{"formula": "triclinic W₁₆Ba₇O₄₈Te", "sg": "P1", "xc": "r²SCAN+U", "formation energy [eV/atom]": -2.35}
{"formula": "monoclinic W₂V₂TaSi₁₀", "sg": "C2", "xc": "DFT (r2SCAN)", "formation energy [eV/atom]": -0.38}
{"formula": "ZnSiO3", "sg": "Cmme", "experiment": "ZnSiO3 (phase not stated): formation enthalpy -1260 kJ/mol (298 K)", "xc": "hybrid DFT (HSE06)", "formation energy [eV/atom]": -2.37}
{"formula": "tetragonal RuV₂", "sg": "I4/mmm", "xc": "DFT (r2SCAN)", "formation energy [eV/atom]": -0.38}
{"formula": "Mg4HgS5", "sg": "Cmc21", "xc": "hybrid DFT (HSE06)", "formation energy [eV/atom]": -1.31}
{"formula": "monoclinic IrSi₇O₁₆", "sg": "C2", "xc": "r²SCAN0", "formation energy [eV/atom]": -2.71}
{"formula": "triclinic Ag₉Si₂O₁₁N", "sg": "P1", "xc": "DFT (r2SCAN)", "formation energy [eV/atom]": -0.93}
{"formula": "Zr2NbAlB8", "sg": "P6/mmm", "xc": "DFT (r2SCAN)", "formation energy [eV/atom]": -0.71}
{"formula": "YMg3Ga2", "sg": "P-62m", "xc": "DFT (r2SCAN)", "formation energy [eV/atom]": -0.37}
{"formula": "Y2CuSb4", "sg": "P-4m2", "xc": "r²SCAN+rVV10", "formation energy [eV/atom]": -0.80}
{"formula": "Ba3AlAs3", "sg": "Cmce", "xc": "r²SCAN+rVV10", "formation energy [eV/atom]": -1.29}
{"formula": "trigonal Zn₂SrN₂", "sg": "P3̄m1", "xc": "DFT (r2SCAN)", "formation energy [eV/atom]": -0.43}